Br<sub>2</sub>CdFTl (No. 11), 2D slab, 1 layer by r2SCAN+rVV10 => cleavage energy 0.2 J/m²
mercury platinum chloride HgPtCl<sub>6</sub> (No. 12), 2D slab, 1 layer by DFT-r2SCAN => valence band maximum below the vacuum level 6.9 eV
barium hafnium oxide Ba<sub>2</sub>HfO<sub>4</sub> (No. 139), (001) surface plane, 13.3 Å film by DFT (LDA) (remark: doubtful: it includes the strain energy of another functional's geometry) => surface energy per unit area 0.8 J/m²
Ca2VO4, (010) film, about 14 Å thick (on the ordered crystal's own axes) by DFT-r2SCAN => net magnetic moment μ 0.1 Bohr magnetons per atom
RhAgAuZn3 (I4/mmm) by rev-vdW-DF2 => average DOS within approximately ±0.4 eV of the Fermi level 0.271 states/eV per atom
MgCu<sub>3</sub>Zn<sub>2</sub> intermetallic (No. 194), (10-10) surface plane, 7.2 Å film by DFT-r2SCAN => average DOS within approximately ±0.2 eV of the Fermi level 0.273 states/eV per atom
Pt<sub>2</sub>AuAg<sub>8</sub> intermetallic (No. 12), (001) surface plane, 18.3 Å film by DFT-r2SCAN => surface energy per unit area 1.4 J/m²
lanthanum germanide La<sub>4</sub>Ge<sub>3</sub> (No. 220), point defect Si<sub>Ge</sub>, 1 in 12 by DFT-r2SCAN => ΔE<sub>sub</sub> 0.5 eV
AlNTi<sub>2</sub> MAX phase, point defect Ga<sub>Al</sub>, 1 in 8 by DFT-PBEsol => average DOS within approximately ±0.4 eV of the Fermi level 0.440 states/eV per atom
NbPt<sub>2</sub> intermetallic (No. 71), (100) surface plane, 4.2 Å film by HSE03+SOC => calculated bandgap 0.0 eV
CrPS<sub>3</sub>Te (No. 12) by DFT-HSE06 => calculated bandgap 1.3 eV
Cl<sub>2</sub>O<sub>4</sub>Sr (No. 68), 2D slab, 2 layers by SevenNet-l3i5+D3(BJ) (machine-learned potential) => cleavage energy 0.4 J/m²
AsNbO<sub>8</sub>Yb<sub>2</sub> (No. 119) by DFT-r2SCAN => m<sub>e</sub>* 0.69 m_e
U<sub>2</sub>Co<sub>2</sub>In intermetallic (No. 127) by DFT-HSE06 => average DOS within approximately ±0.4 eV of the Fermi level 0.866 states/eV per atom
B11 AuTi (No. 129) by PBEsol+DMFT => maximum long-time d-shell magnetic moment in the paramagnetic phase 0.121 Bohr magnetons, largest instantaneous d-shell magnetic moment 1.657 Bohr magnetons
nickel germanide NiGe<sub>4</sub> (No. 125) by DFT-r2SCAN (remark: doubtful; without LO-TO splitting) => highest Γ-point phonon frequency 228 cm^-1
Nb<sub>6</sub>FeSn<sub>2</sub> intermetallic (No. 157), point defect Ge<sub>Sn</sub>, 1 in 6 by r2SCAN+SOC => average DOS within approximately ±0.4 eV of the Fermi level 0.674 states/eV per atom
fcc Ir, point defect Mo<sub>Ir</sub>, 1 in 27 by MS1 (remark: doubtful: it includes the strain energy of another functional's geometry) => ΔE<sub>sub</sub> -1.6 eV
rutile F<sub>2</sub>Mg(110), 16.4 Å film by HISS (remark: doubtful: it includes the strain energy of another functional's geometry) => surface energy per unit area 0.7 J/m²
Ru<sub>5</sub>RhPt<sub>2</sub> intermetallic (No. 156), (11-20) surface plane, 4.1 Å film by DFT-PBEsol => WF 4.8 eV
lead tantalum ruthenium oxide Pb<sub>2</sub>TaRuO<sub>6</sub> (No. 148), (11-20) surface plane, 11.3 Å film by SevenNet-l3i5 (machine-learned potential) => surface energy per unit area 0.8 J/m²
cesium lithium iodide CsLiI<sub>2</sub> (No. 71), (100) surface plane, 11.7 Å film by DFT-PBEsol => calculated minimum direct band gap 3.570 eV
CoPdNi<sub>3</sub> intermetallic (No. 160) by DFT-PBEsol => elastic modulus C<sub>13</sub> 128.0 GPa, elastic modulus C<sub>33</sub> 400.1 GPa, elastic modulus C<sub>44</sub> 81.75 GPa, max. atomic spin moment m<sub>s</sub> 1.762 Bohr magnetons, Poisson's ratio ν<sub>H</sub> in the Hill approximation 0.305, polycrystalline longitudinal sound velocity 5.981 km s⁻¹
AsIr<sub>4</sub>La<sub>2</sub>P<sub>3</sub> (No. 115), point defect Ge<sub>As</sub>, 1 in 4 by DFT-HSE06 => average DOS within approximately ±0.4 eV of the Fermi level 0.304 states/eV per atom
La<sub>2</sub>Cu<sub>2</sub>Ga intermetallic (No. 71), (100) surface plane, 4.3 Å film by DFT-HSE06 (remark: doubtful: it includes the strain energy of another functional's geometry) => surface energy per unit area 1.0 J/m²
Ta3NbC (C2/m) by DFT-PBEsol => E<sub>f</sub> -0.3 eV/atom
Cu3Au-type Ir<sub>3</sub>Nb(311), 3.5 Å film by DFT-PBEsol => calculated bandgap 0.0 eV
cesium rubidium telluride CsRbTe<sub>3</sub> (No. 36) by DFT-HSE06 (remark: doubtful) => directionally averaged hole effective mass (harmonic mean) 1.327 m_e
TaNbMo<sub>2</sub> intermetallic (No. 123), point defect W<sub>Mo</sub>, 25% W by DFT-r2SCAN => unit cell dimension a 3.219 angstrom, c-axis lattice parameter 6.436 angstrom, avg. dopant–NN distance (8 neighbors) 2.790 angstrom, lattice volume change on a per-atom basis 0.218 %
Ag<sub>2</sub>AlAsS<sub>4</sub> (No. 1), point defect Pb<sub>As</sub>, 1 in 4 by DFT-HSE06 => calculated widest gap in the density of states around E<sub>F</sub> 1.881 eV, calculated HOMO-LUMO energy gap ΔE<sub>HL</sub> 0.000 eV
Co<sub>5</sub>CuAl<sub>6</sub> intermetallic (No. 65), neutral point defect V<sub>Co</sub> (site 2 of 3), 36-atom cell by DFT-HSE06 => average DOS within approximately ±0.4 eV of the Fermi level 0.235 states/eV per atom, DOS spin polarization near E<sub>F</sub> 5.08 %, net magnetic moment of the simulation cell (spin only) 12.31 Bohr magnetons, max. atomic spin moment m<sub>s</sub> 1.271 Bohr magnetons
ZnHfN2 (I-42d), (110) surface, 5.0 Å film by DFT-r2SCAN => calculated bandgap 1.4 eV